Computed values

According to DFT (r2SCAN), an O atom (bonded to 2 In and 1 Ga; 2.54 Å from the defect) at an O vacancy (charge +2; the missing O was bonded to 2 In and 2 Zn; nearest metals Zn at 2.1 Å, In at 2.3 Å, In at 2.4 Å, Zn at 2.6 Å and Ga at 3.2 Å) in InGaZnO4 in the amorphous phase (remark: such values missed their lab check; a learned potential made the glass) has a NQCC C_Q for ¹⁷O of 4.08 MHz and an asymmetry parameter of the nuclear quadrupole interaction of 0.57.